Computed values

formula & symmetry & system & theory & result & experiment \\
\hline
MnRh5Cu2 & I4/mmm & -0.8% biaxial strain in the (100) plane & HSEsol & net magnetic moment 0.41 μB per atom & - \\
Au2CuSn4 & R-3m & on the lattice of Au2AgSn4 & HSE03+SOC & density of states within about 0.2 eV of the Fermi level 0.384 states/eV per atom & - \\
Ni₃Al & I4/mmm, No. 139 & - & PBEsol & longitudinal speed of sound in a polycrystal 6.280 km/s; transverse speed of sound in a polycrystal 3.142 km/s; elastic Debye temperature 472.6 K & Ni3Al (Pm-3m): Debye temperature 391 K (calorimetric, specific heat) \\
Y₂RePt₃Si₄ & P4̄m2, No. 115 & - & r2SCAN & lattice constant a 4.169 Å; lattice constant c 9.836 Å; density 10.31 g/cm³; mean distance to the nearest neighbour 2.576 Å; shortest distance from Re to its first shell of neighbours 2.436 Å; longest distance from Re to its first shell of neighbours 2.436 Å & - \\
SiSn & P6₃mc, No. 186 & - & r²SCAN0 & computed smallest direct gap 1.913 eV & - \\
Cs2Hg2Br2I3Cl & Pm & +1.6% uniaxial strain along [001] & SevenNet-0 (machine-learned potential) & volume 51.6 Å³ per atom & - \\
Pt₂Te & P6₃/mmc, No. 194 & - & RPA@r²SCAN & formation energy -0.15 eV per atom & - \\
PbHgSe₂ & P3̄m1, No. 164 & - & r2SCAN & energy relative to the P3m1 structure 81.86 meV/atom & - \\